Computed values

Calculations on interstitial nickel at an undissociated basal-plane screw dislocation in gallium nitride (GaN) [P63mc] (Burgers vector 1/3⟨11-20⟩, line along ⟨11-20⟩, core structure: shuffle set, in the middle of a six-membered ring, one defect per 12.7 Å of line) with r2SCAN yield a shortest bond length of Ni at the dislocation core in the +1 charge state of 1.86 Å, a Löwdin Q(Ni), core site, charge state +1 of 0.90 e, a local magnetic moment of Ni at the dislocation core, charge state +1 (Hirshfeld partitioning) of 0.64 Bohr magnetons, a distance of the lowest-energy site from the dislocation core centre, charge state +1 of 0.5 Å and a ΔV/V (Voronoi) of its most favorable site in the clean core (q = +1) of 1.4 %.